Computed values

LAK on r2SCAN geometries predicts that an In atom (bonded to 6 O at 2.10 to 2.30 Å) in amorphous In-Ga-Zn oxide (In:Ga:Zn = 2:1:3) (defect-free, quenched sample 6) (remark: such values missed their lab check, which had only other elements; a learned potential made the glass) has a quadrupole coupling C_Q of ¹¹⁵In of -100 MHz.
LAK on r2SCAN geometries gives an In atom (bonded to 5 O at 2.05 to 2.19 Å) in non-crystalline In2O3 (non-defective cell, melt-quench realization 5) (remark: such values missed their lab check, which had only other elements; a learned potential made the glass) a quadrupole coupling C_Q of ¹¹⁵In of 176 MHz.
r2SCAN meta-GGA predicts that an In atom (bonded to 6 O; 3.64 Å from the defect) at interstitial H (charge +1; as a hydroxyl; nearest metals Zn at 2.4 Å, In at 2.5 Å, Zn at 2.5 Å, In at 2.9 Å and Zn at 3.1 Å) in amorphous In-Zn oxide (In:Zn = 2:1) (remark: such values missed their lab check, which had only other elements; a learned potential made the glass) has a quadrupole coupling C_Q of ¹¹⁵In of 99 MHz and a field-gradient asymmetry η of 0.84.
HSE06 on r2SCAN geometries predicts that an In atom (bonded to 5 O; to 6 O without the defect; 2.24 Å from the defect) at an O vacancy holding one H (charge -1; as H on metal; the missing O was bonded to 4 In; nearest metals In at 1.7 Å, In at 2.3 Å, In at 2.4 Å, In at 2.7 Å and In at 3.2 Å) in amorphous oxide of In and Ga in the atomic ratio 3:1 (remark: such values missed their lab check, which had only other elements; a learned potential made the glass; it may ionize in a larger cell; metals trap two of the electrons, and in HSE06 such forms are almost never as stable as charge +1) has a quadrupole coupling C_Q of ¹¹⁵In of 165 MHz.
r2SCAN with semicore states gives an In atom (bonded to 4 O at 2.01 to 2.15 Å) in amorphous In-Ga oxide (In:Ga = 1:1) (defect-free, quenched sample 6) (remark: such values missed their lab check, which had only other elements; a learned potential made the glass) a quadrupole coupling C_Q of ¹¹⁵In of 355 MHz.
LAK on r2SCAN geometries gives an In atom (bonded to 6 O; to 5 O without the defect; 3.84 Å from the defect) at an O vacancy holding one H (charge +1; as H on metal; the missing O was bonded to 1 In and 2 Ga; nearest metals Ga at 1.7 Å, Ga at 2.1 Å, In at 2.5 Å, Ga at 3.0 Å and Zn at 3.6 Å) in amorphous In-Ga-Zn oxide (In:Ga:Zn = 3:2:1) (remark: such values missed their lab check, which had only other elements; a learned potential made the glass) a quadrupole coupling C_Q of ¹¹⁵In of -132 MHz.
HSE06 on r2SCAN geometries predicts that an In atom (bonded to 5 O; to 4 O without the defect; 2.85 Å from the defect) at an O vacancy (charge +2; the missing O was bonded to 4 In; nearest metals In at 2.3 Å, In at 2.7 Å, In at 2.7 Å, In at 2.9 Å and In at 3.5 Å) in amorphous In-Zn oxide (In:Zn = 5:1) (remark: such values missed their lab check, which had only other elements; a learned potential made the glass; includes a lasting rearrangement of the glass; the sign means little, as η is near 1) has a quadrupole coupling C_Q of ¹¹⁵In of -228 MHz.
HSE06 on r2SCAN geometries predicts that an In atom (bonded to 6 O; 3.47 Å from the defect) at interstitial H (charge -1; as H on metal; nearest metals Zn at 1.6 Å, In at 1.9 Å, In at 3.0 Å, In at 3.4 Å and In at 3.5 Å) in a-In–Ga–Zn–O with cation ratio In:Ga:Zn = 3:1:1 (remark: such values missed their lab check, which had only other elements; a learned potential made the glass; usually not the lowest form at this charge) has a quadrupole coupling C_Q of ¹¹⁵In of -148 MHz.